Calculated properties

compound & symmetry & case & functional & remark & result \\
\hline
InAl4AsSb4 & R3m & (11-20) surface, 6.5 Å film & r2SCAN & - & surface energy 0.61 J/m2 \\
trigonal RaGaAs & P3m1 & (11-20)-oriented surface, 6.5 Å thin film & HSE06 & - & ionization energy 3.05 eV \\
trigonal HfPd$_3$Al$_2$ & P-3m1 & (10-10)-oriented surface, 3.8 Å thin film & HSE06 & - & work function 3.63 eV \\
trigonal Rh$_2$Cu & P-3m1 & - & AM05 & - & density of states within about 0.4 eV of the Fermi level 1.212 states/eV per atom \\
tetragonal MoCo$_3$Si$_5$ & I-4m2 & neutral cobalt interstitial (Co$_{\mathrm{i}}$), 36-atom supercell, referenced to the pure elements & r2SCAN & - & formation energy -0.21 eV \\
alpha-PbO2-type GeO2 & Pbcn & V substituting for Ge, 1 in 8 & PBEsol & - & substitution energy -1.74 eV \\
monoclinic ZnN$_6$ & C2 & fluorine-for-nitrogen substitution (F$_{\mathrm{N}}$) (site 4 of 8), 2.78% F doping & AM05 & - & calculated widest gap near the Fermi level 0.754 eV; calculated gap between filled and empty levels 0.754 eV \\
tetragonal NaCdSb & P4/nmm & aluminum-for-cadmium substitution (Al$_{\mathrm{Cd}}$), 1-in-8 replacement & PET-MAD-S 1.6 (machine-learned potential) & - & substitution energy 0.30 eV \\
tetragonal CrPd$_{14}$Ga & P4/mmm & - & r2SCAN & - & lattice constant a 5.511 Å; lattice constant c 7.797 Å \\
Cs2LiBi & Cmcm & As substituting for Bi, 1 in 8 & r2SCAN & - & lattice constant a 11.82 Å; lattice constant b 8.907 Å; lattice constant c 6.843 Å; mean distance from the doped site to its 2 nearest neighbours 2.507 Å; change in volume per atom -2.339 % \\
NbIr3 & Pm-3m & - & SCAN & - & density of states within about 0.4 eV of the Fermi level 0.328 states/eV per atom \\
monoclinic ordered Ga$_{0.5}$Al$_{0.5}$N & Cm & neutral nitrogen vacancy (V$_{\mathrm{N}}$) (site 3 of 6), supercell size: 36 atoms & r2SCAN & - & largest spin moment on one atom 0.177 μB \\
rhombohedral Hf$_2$Ta$_2$C$_3$ & R3m & (11-20)-oriented surface, 8.0 Å thin film & HSE06 & - & work function 3.34 eV \\
cubic Mn$_3$Ge & Pm-3m & (311)-oriented surface, 4.3 Å thin film & PBEsol & doubtful & net magnetic moment 1.15 μB/atom \\
cubic Co$_2$FeSi & Fm-3m & - & BEEF-vdW & doubtful & spin polarisation near the Fermi level -66.63 % \\
trigonal Ca$_2$CdO$_3$ & P-3m1 & chlorine-for-oxygen substitution (Cl$_{\mathrm{O}}$) (next to 3 Ca and 3 Cd), 1-in-12 replacement & mTASK & doubtful: the moment doesn't fit the electron count, so bands are partly filled on this k-mesh & net spin moment of the cell 0.778 μB; largest spin moment on one atom 0.092 μB \\
orthorhombic ScAgTe$_2$O$_8$ & Cmmm & (100)-oriented surface, 10.1 Å thin film & r2SCAN & - & mean distance to the nearest neighbour 1.969 Å; distance between the film's outermost nuclei 9.039 Å; shortest distance between two atoms 1.865 Å \\
rhombohedral K$_4$CdBr$_6$ & R-3c & neutral cadmium vacancy (V$_{\mathrm{Cd}}$), supercell size: 44 atoms & LDA & - & net spin moment of the cell 2 μB; largest spin moment on one atom 0.202 μB \\
monoclinic ScMo$_5$ & C2/m & (100)-oriented surface, 9.6 Å thin film & MACE-MPA-0 (machine-learned potential) & - & surface energy 3.12 J/m2 \\
monoclinic Al$_6$PAs$_3$Sb$_2$ & Pm & - & r2SCAN & - & lattice constant a 7.115 Å; lattice constant b 4.109 Å; lattice constant c 10.06 Å \\
orthorhombic SrPd$_4$Si & Pmma & neutral palladium vacancy (V$_{\mathrm{Pd}}$) (site 1 of 3), 24-atom supercell, referenced to the pure elements & AM05 & doubtful: it includes the strain energy of another functional's geometry & formation energy 1.77 eV \\
monoclinic Nb$_6$O & C2/m & carbon-for-oxygen substitution (C$_{\mathrm{O}}$), 1-in-4 replacement & PBEsol & - & substitution energy 3.14 eV \\
Au2HgSiSTe2Se & Cm & - & HSE06 & doubtful: it includes the strain energy of another functional's geometry & energy of mixing from Au2HgSiSSe3 and Au2HgSiSTe3 in the Cm structure 4.946 meV/atom \\
monoclinic CsLiPbSe$_2$ & C2/m & (001)-oriented surface, 9.8 Å thin film & PET-OMAD-S+D3(BJ) (machine-learned potential) & - & surface energy 0.25 J/m2 \\